Simulation summary

Li<sub>4</sub>MoO<sub>5</sub> in P-1 by r²SCAN -> formation energy per atom -2.29 eV atom⁻¹
TiAu2 in I4/mmm by PBE -> formation energy per atom -0.45 eV atom⁻¹
Hg3SiO5 in P21/m by r2SCAN+rVV10 -> formation energy per atom -1.26 eV atom⁻¹
ScMo<sub>3</sub> in Pm-3n by r²SCAN -> formation energy per atom 0.21 eV atom⁻¹
Ba<sub>2</sub>AlSbO<sub>6</sub> in Fm-3m by r²SCAN -> formation energy per atom -2.70 eV atom⁻¹
Li<sub>2</sub>ZnH<sub>4</sub> in Fd-3m by r²SCAN -> formation energy per atom -0.26 eV atom⁻¹
Sn<sub>2</sub>P<sub>2</sub>Se<sub>6</sub> in Pc by r2SCAN+rVV10 -> formation energy per atom -0.30 eV atom⁻¹
TiVS<sub>4</sub> in C2/m by r2SCAN+rVV10 -> formation energy per atom -1.26 eV atom⁻¹
TaS<sub>2</sub>Cl<sub>2</sub> in C2/m by r2SCAN+rVV10 -> formation energy per atom -1.12 eV atom⁻¹
Ca2Rh5B4 in Fmmm by r²SCAN -> formation energy per atom -0.69 eV atom⁻¹
MgCuSn in P4/nmm by r²SCAN -> formation energy per atom -0.13 eV atom⁻¹
SrAgAs in P4/nmm by r2SCAN+rVV10 -> formation energy per atom -0.84 eV atom⁻¹
Cu<sub>3</sub>FeSe<sub>4</sub> in P-43m by r²SCAN -> formation energy per atom -0.29 eV atom⁻¹
Ta<sub>2</sub>SbSe<sub>2</sub> in R3m by r2SCAN+rVV10 -> formation energy per atom -0.55 eV atom⁻¹
GeVSe in P4/nmm, spin-unpolarized by r²SCAN -> formation energy per atom -0.29 eV atom⁻¹
Cs<sub>3</sub>InI<sub>4</sub> in R3m, spin-unpolarized by r2SCAN+rVV10 -> formation energy per atom -1.46 eV atom⁻¹